Computed values

formula & case & method & remark & result \\
\hline
Ni(tmeda) adsorbed on Ni/Si-terminated NiSi(111) & tmeda: tetramethylethylenediamine & r2SCAN+rVV10//rev-vdW-DF2 & the same calculation in rev-vdW-DF2 missed its lab check & formation energy ΔE$_{f}$ with respect to solid nickel and gaseous CH$_{4}$, NH$_{3}$ and H$_{2}$ 3.46 eV \\
Pt(cyclo[CH2CH2CHCHCH2CHCHCH]) adsorbed on Si-terminated PtSi(011) (axes b < a < c) & - & rev-vdW-DF2 & this method missed its lab check & formation energy referenced to solid Pt and gas-phase CH$_{4}$ and H$_{2}$ 6.22 eV \\
AlH adsorbate on Co(0001) & - & RPBE//rev-vdW-DF2 & the same calculation in rev-vdW-DF2 missed its lab check & formation energy relative to Al(s) and H$_{2}$(g) -0.48 eV \\
F on O's site in amorphous InGaZnO4 (cooled at 270 K/ps) & at an O site originally bonded to Zn at 1.89 Å, Zn at 1.95 Å, Zn at 2.10 Å, In at 2.17 Å, Fermi level at the conduction band minimum, against ½F2 and ½O2 & HSE & a learned potential made the glass; not checked against measurements; one site in one model; includes a lasting rearrangement of the glass & formation energy in charge state -1 -0.31 eV \\
Ni(CH$_{3}$N(CH$_{3}$)CH$_{2}$CHN(CH$_{3}$)CH$_{3}$)Cl$_{2}$ on Al/Ni-terminated NiAl(110) & - & optB88-vdW//rev-vdW-DF2 & the same calculation in rev-vdW-DF2 missed its lab check; some starts fell apart, so it may be short-lived & energy of formation from Ni(s), CH$_{4}$(g), NH$_{3}$(g), HCl(g) and H$_{2}$(g) 2.94 eV \\
adsorbed OH on Ir(111) with preadsorbed O at 9.7 atoms/nm² & 1.03 nm² surface supercell & RPBE//rev-vdW-DF2 & the same calculation in rev-vdW-DF2 missed its lab check on clean surfaces; the layer rearranges into a higher form than its reference, and a lower one may exist; the search may have missed a lower arrangement of the layer & formation energy (reference species: H$_{2}$O(g), H$_{2}$(g)) 1.14 eV; change in adsorption energy relative to the clean surface (positive = weaker binding) 0.46 eV \\
SiH$_{3}$(ads) on CoSi$_{2}$(111) (Si-term., 1.8 PF$_{3}$/nm² preadsorbed) & 1.12 nm² surface supercell & r2SCAN+rVV10//rev-vdW-DF2 & the same calculation in rev-vdW-DF2 missed its lab check on clean surfaces & formation energy (reference species: SiH$_{4}$(g), H$_{2}$(g)) -1.00 eV; change in adsorption energy relative to the clean surface (positive = weaker binding) 0.01 eV \\
interstitial O in amorphous In-Ga-Zn oxide (In:Ga:Zn = 2:1:1) & at a site where it rests at charge 0 as a peroxide ion, with O bonded to Ga at 2.05 Å, In at 2.49 Å, In at 2.60 Å, and O bonded to In at 2.15 Å, In at 2.21 Å, Fermi level at the conduction band minimum, against ½O2 & HSE & a learned potential made the glass; not checked against measurements, and a related check on crystals missed; one site in one model; includes a lasting rearrangement of the glass & formation energy in charge state 0 0.79 eV \\
Sc(Me-amd) adsorbed on Al/Sc-terminated Al3Sc(111) & Me-amd: N,N'-dimethylacetamidinate & r2SCAN+rVV10//rev-vdW-DF2 & the same calculation in rev-vdW-DF2 missed its lab check & formation energy ΔE$_{f}$ with respect to solid scandium and gaseous CH$_{4}$, NH$_{3}$ and H$_{2}$ 2.53 eV \\
V_O defect in the interface region of Al$_{2}$O$_{3}$ on Al$_{0.25}$Ga$_{0.75}$N(0001) & N-face (000$\bar{1}$) Al$_{0.25}$Ga$_{0.75}$N/a-Al$_{2}$O$_{3}$ interface 2, site 1.1 Å into the Al$_{2}$O$_{3}$, bonded to 3 Al, E$_{F}$ = E$_{VBM}$ of Al$_{0.25}$Ga$_{0.75}$N, μ from O$_{2}$ molecules & HSE & one site in one model; a nearby site is lower; a lower state of another sort isn't counted; a lower structure may be missing; not checked against measurements & defect formation energy in charge state +2 2.41 eV \\
CH3CHC adsorbed on Pt(111) & - & optB88-vdW//rev-vdW-DF2 & the same calculation in rev-vdW-DF2 missed its lab check & formation energy (reference species: CH$_{4}$(g), H$_{2}$(g)) 2.04 eV \\
F_O in amorphous In-Ga-Zn-O (In:Ga:Zn = 2:1:2) & n-type limit (E$_{F}$ at the CBM), chemical potentials set by ½F$_{2}$ and ½O$_{2}$, original first shell of the O site: Zn at 2.01 Å, In at 2.08, 2.19 and 2.24 Å & HSE & a learned potential made the glass; not checked against measurements; one site in one model & formation energy in charge state +1 -0.56 eV \\
CF adsorbed on Ru(0001) precovered with 3.9 C per nm² & 1.02 nm² cell & RPBE//rev-vdW-DF2 & the same calculation in rev-vdW-DF2 missed its lab check on clean surfaces; the search may have missed a lower arrangement of the layer & reaction energy to form it from the gases CH$_{4}$, HF and H$_{2}$ 2.05 eV; change in adsorption energy relative to the clean surface (positive = weaker binding) 0.48 eV \\
IrCl(CO)$_{2}$/IrSi(011), Si-terminated, axes b < a < c & - & rev-vdW-DF2 & this method missed its lab check & energy of formation from Ir(s), CH$_{4}$(g), H$_{2}$O(g), HCl(g) and H$_{2}$(g) 1.61 eV \\
F_i in a-In-Zn-O (In:Zn = 2:1) & fluoride site in the -1 state, F bound to 2 In (2.08, 2.12 Å), E$_{F}$ at the CB edge, ref. ½F$_{2}$ & HISS & a learned potential made the glass; not checked against measurements; one site in one model & formation energy in charge state -1 -3.89 eV \\
Co(cyclo[CCHCHCHCH])(CO)2 adsorbed on Co/Si-terminated CoSi(100) & - & r2SCAN+rVV10//rev-vdW-DF2 & the same calculation in rev-vdW-DF2 missed its lab check; the energy of spin polarization is rev-vdW-DF2's; some starts fell apart, so it may be short-lived; the slab's lower magnetic state isn't used & formation energy ΔE$_{f}$ with respect to solid cobalt and gaseous CH$_{4}$, H$_{2}$O and H$_{2}$ 8.70 eV \\
self-localized holes in the peroxide configuration (q = +2) in an amorphous In-Ga-O network with 1 In to every 5 Ga & on atoms at most a few Å from an O site at the VB maximum, starting bond distances to Ga/In/In = 1.86/2.03/2.13 Å, E$_{C}$ − E$_{F}$ = 0, ref. perfect film & HISS & a learned potential made the glass; not checked against measurements, and a related check on crystals missed; one site in one model & formation energy in charge state +2 4.89 eV \\
COOH adsorbed on Al-terminated Al3Ti(110) & - & r2SCAN+rVV10//rev-vdW-DF2 & the same calculation in rev-vdW-DF2 missed its lab check & reaction energy to form it from the gases H$_{2}$O, CH$_{4}$ and H$_{2}$ 1.63 eV \\
Ti(CH3)2Cp adsorbed on Si-terminated C54-TiSi2(111) & - & rev-vdW-DF2 & this method missed its lab check; some starts fell apart, so it may be short-lived & formation energy referenced to solid Ti and gas-phase CH$_{4}$ and H$_{2}$ 5.41 eV \\
Cl on O's site in amorphous In-Ga oxide (In:Ga = 3:1) & at an O site originally bonded to Ga at 1.81 Å, Ga at 1.99 Å, In at 2.10 Å, Fermi level at the conduction band minimum, against ½Cl2 and ½O2 & DD-PBE0 & a learned potential made the glass; not checked against measurements; one site in one model & formation energy in charge state +1 2.53 eV \\
O_i in a-In-Ga-Zn-O (In:Ga:Zn = 1:4:1) & at a site where it rests at charge 0 as a peroxide ion, with O bonded to Ga at 2.06 Å, In at 2.26 Å, Zn at 2.29 Å, and O bonded to Ga at 1.97 Å, In at 2.17 Å, Fermi level at the conduction band minimum, against ½O2 & HSE06 (relaxed in HSE06) & a learned potential made the glass; not checked against measurements, and a related check on crystals missed; one site in one model & formation energy in charge state 0 1.13 eV; formation energy in charge state -1 0.62 eV; formation energy in charge state -2 -1.19 eV \\
PF$_{2}$ adsorbate on Rh(211) & - & RPBE//rev-vdW-DF2 & the same calculation in rev-vdW-DF2 missed its lab check & reaction energy to form it from the gases HF, PH$_{3}$ and H$_{2}$ -2.23 eV \\
cyclo[CH$_{2}$CH$_{2}$CHCHCH$_{2}$CHCHCH] ring on Al-terminated CuAl$_{2}$(001) (θ phase) & - & optB88-vdW//rev-vdW-DF2 & the same calculation in rev-vdW-DF2 missed its lab check & formation energy (reference species: CH$_{4}$(g), H$_{2}$(g)) 6.99 eV \\
CH$_{3}$N(CH)NH$_{2}$ adsorbate on W(110) & - & optB88-vdW//rev-vdW-DF2 & the same calculation in rev-vdW-DF2 missed its lab check & reaction energy to form it from the gases CH$_{4}$, NH$_{3}$ and H$_{2}$ 1.46 eV \\